DFT results

Calculations on Cd(0001) on Ca-ended CaTiO3(010) (orthorhombic perovskite structure) with r2SCAN+rVV10 yield a separation between the metal and substrate slabs of 2.84 angstrom. With r2SCAN+rVV10, we obtain for a film of molybdenum(110) on zirconia(111) (baddeleyite structure) a separation between the metal and substrate slabs of 1.45 angstrom. With r2SCAN+rVV10, we obtain for a film of nickel(111) on lanthanum oxychloride (001) (matlockite type) a separation between the metal and substrate slabs of 2.18 angstrom. With r2SCAN+rVV10, we obtain for a film of gallium(010) on hafnium oxide (101) (tetragonal zirconia structure) a separation between the metal and substrate slabs of 1.71 angstrom. Calculations on a film of platinum(111) on yttrium fluoride (111) (β-YF3 type) with r2SCAN+rVV10 yield a separation between the metal and substrate slabs of 2.12 angstrom. With r2SCAN+rVV10, we obtain for Ag(111) on AlF3(11−20) (rhombohedral trifluoride structure) a separation between the metal and substrate slabs of 2.70 angstrom. With r2SCAN+rVV10, we obtain for a film of gold(111) on yttrium disilicate (111) (thortveitite type) a separation between the metal and substrate slabs of 2.33 angstrom. Calculations on a film of CuAu(101) on tin dioxide (101) (rutile type) with r2SCAN+rVV10 yield a separation between the metal and substrate slabs of 1.71 angstrom. Calculations on a film of cadmium(0001) on BaO-terminated barium stannate (001) (cubic perovskite type) with r2SCAN+rVV10 yield a separation between the metal and substrate slabs of 2.93 angstrom. Calculations on a film of silver(111) on beryllium aluminate (100) (olivine type) with r2SCAN+rVV10 yield a separation between the metal and substrate slabs of 2.14 angstrom. Calculations on a film of silver(001) on zinc fluoride (110) (rutile type) with r2SCAN+rVV10 yield a separation between the metal and substrate slabs of 1.99 angstrom. Calculations on a film of rhodium(001) on lanthanum phosphate (010) (monazite type) with r2SCAN+rVV10 yield a separation between the metal and substrate slabs of 1.96 angstrom. With r2SCAN+rVV10, we obtain for a film of tantalum(110) on Sr-terminated strontium hafnate (010) (orthorhombic perovskite type) a separation between the metal and substrate slabs of 2.46 angstrom. With r2SCAN+rVV10, we obtain for a film of vanadium(110) on yttrium fluoride (001) (β-YF3 type) a separation between the metal and substrate slabs of 1.98 angstrom. With r2SCAN+rVV10, we obtain for a film of gold(111) on Mg-terminated potassium magnesium fluoride (001) (cubic perovskite type) a separation between the metal and substrate slabs of 2.84 angstrom. Calculations on a film of indium(101) on Mg-terminated potassium magnesium fluoride (001) (cubic perovskite type) with r2SCAN+rVV10 yield a separation between the metal and substrate slabs of 3.09 angstrom. Calculations on Ir(001) on Al2O3(0001) (corundum structure) with r2SCAN+rVV10 yield a separation between the metal and substrate slabs of 1.96 angstrom. Calculations on a film of lead(001) on lanthanum aluminate (11−20) (rhombohedral perovskite type) with r2SCAN+rVV10 yield a separation between the metal and substrate slabs of 2.43 angstrom. With r2SCAN+rVV10, we obtain for a film of titanium nitride (001) on lithium niobate (11−20) (lithium niobate type) a separation between the metal and substrate slabs of 1.92 angstrom. Calculations on a film of osmium(0001) on yttrium oxyfluoride (0001) (rhombohedral oxyfluoride type) with r2SCAN+rVV10 yield a separation between the metal and substrate slabs of 2.29 angstrom. With r2SCAN+rVV10, we obtain for a film of gold(111) on strontium orthotitanate (001) (K2NiF4 type) a separation between the metal and substrate slabs of 2.59 angstrom. With r2SCAN+rVV10, we obtain for a film of nickel(001) on SrO-terminated strontium titanate (001) (cubic perovskite type) a separation between the metal and substrate slabs of 2.29 angstrom. With r2SCAN+rVV10, we obtain for a film of bismuth(0001) on tungsten trioxide (−101) (monoclinic tungsten trioxide type) a separation between the metal and substrate slabs of 1.74 angstrom. Calculations on a film of copper(111) on magnesium orthosilicate (100) (olivine type) with r2SCAN+rVV10 yield a separation between the metal and substrate slabs of 2.19 angstrom.